Simulation summary

## monoclinic ruthenium cobalt platinum silicide (Ru2CoPtSi8) (P2/m)
DFT (r2SCAN) results
near-Fermi-level density of states (DOS, window half-width ≈ 0.4 eV): 0.379 states/eV per atom

## orthorhombic Sn3GeO8 (Immm)
rigid-ion Morse (force field) results
mixing enthalpy with respect to P42/mnm SnO2 and P42/mnm GeO2: 29.19 meV per atom

## monoclinic hafnium titanium carbide (Hf3TiC4) (C2/m), neutral vacant Hf site (VHf) (site 1 of 2), calculated in a cell of 32 atoms
DFT (PBEsol) results
mean radial shift ⟨Δr⟩ of the defect's first neighbours (negative if inward): 0.076 Å
maximum host-atom displacement Δr_max: 0.085 Å

## rhombohedral cadmium zinc tin oxide (CdZnSn2O6) (R3), neutral vacant Zn site (VZn), calculated in a cell of 40 atoms
PW91 results
net spin magnetization integrated over the cell: 2 μ_B
max. atomic spin moment ms: 0.161 μ_B

## trigonal Al2NP (P3m1)
DFT (PBEsol) results
volume per atom: 15 Å³ per atom

## CrB2, (11-20) film, about 7 Å thick
DFT (r2SCAN) results
magnetization M: 0.4 μB per atom

## wurtzite GeC(10-10) slab, slab thickness 11.2 Å, H-passivated
HSE06@PBE results
calculated Eg^dir: 3.512 eV

## HfNiSi4 (R-3m), (11-20) surface, 7.3 Å film
DFT (PBEsol) results
near-Fermi-level density of states (DOS, window half-width ≈ 0.2 eV): 0.439 states/eV per atom

## geikielite (MgTiO3) (R-3)
DFT (PBEsol) results
cell length a: 5.050 Å
lattice parameter c: 13.85 Å
D_calc: 3.913 g cm⁻³
mean NN distance: 1.901 Å
closest atom–atom distance: 1.865 Å
expt.: a = 5.053, c = 13.89 Å (ilmenite, powder), density 3.91 g/cm³ (298 K)

## trigonal MoWS2Te2 (P3m1), neutral Te on the S site (TeS) (next to 3 Mo), 24-atom supercell, referenced to the pure elements
PBE+D3(BJ) results
E_f: 1.2 eV

## 2H-MoTe2, 2D sheet, number of layers: 2
r2SCAN+rVV10 results
cleaving energy: 0.4 J m⁻²

## δ-ZnCl2(010) slab, 11.7 Å thick
HSE06@PBE results
calculated Eg^dir: 5.165 eV

## monoclinic lanthanum lutetium sulfide (LaLuS3) (P2_1/m), (100) slab, 6.9 Å thick
HSE06@PBE results
conduction band minimum below the vacuum level: 2.7 eV

## AlGa5Te3Se3, 2D sheet
HSEsol results
remark: doubtful
ionisation energy: 5.8 eV

## hexagonal GdCl3
revPBE results
magnetization M: 1.8 μB per atom
expt.: saturation moment per atom 1.75 μB

## tetragonal In2GaNSb2(100) slab (I-4m2), 4.1 Å thick
PBE+D3 results
remark: doubtful
near-Fermi-level density of states (DOS, window half-width ≈ 0.2 eV): 0.112 states/eV per atom